Simulation summary

Q: What does r2SCAN give for NaCm(SeO4)2 in No. 2?
A: The effective mass of electrons is 0.55 m₀.

Task: estimate the r2SCAN+U result for BaNi4O8 in R-3m.
Answer: effective mass of electrons 3.10 m₀

Task: estimate the r2SCAN result for Ba4HfO6 in No. 167.
Answer: effective mass of electrons 3.30 m₀

Task: estimate the r2SCAN result for SrPdVO5 in P-1.
Answer: effective mass of electrons 17.00 m₀

Task: estimate the r2SCAN result for PuBe4H12 in No. 204.
Answer: effective mass of electrons 2.10 m₀

Q: What does r2SCAN+rVV10 give for RbP5 in No. 26?
A: The effective mass of electrons is 0.99 m₀.

Q: What does r2SCAN+U give for Ce2W3O12 in No. 15?
A: The effective mass of electrons is 2.80 m₀.

Task: estimate the r2SCAN result for Cs2LiPdF6 in No. 12.
Answer: effective mass of electrons 28.00 m₀

Q: What does r2SCAN+rVV10 give for Cs3Cu2I5 in No. 62?
A: The effective mass of electrons is 0.34 m₀.

Q: What does r2SCAN+rVV10 give for TlThCl5 in No. 71?
A: The effective mass of electrons is 2.60 m₀.

Task: estimate the r2SCAN+U+rVV10 result for TlVBr2F in No. 123.
Answer: effective mass of electrons 0.26 m₀

Task: estimate the r2SCAN+rVV10 result for AlSbO3 in No. 148.
Answer: effective mass of electrons 1.20 m₀